First-principles data

Cr₃W₃C₂N₄ (space group P3m1, trigonal) by hybrid DFT (HSE06) => magnetic moment per atom 0.62 Bohr magnetons per atom
SbBS (space group R3̄m, rhombohedral) by rVV10 => DOS near E_F (about ±0.2 eV) 0.165 states/eV per atom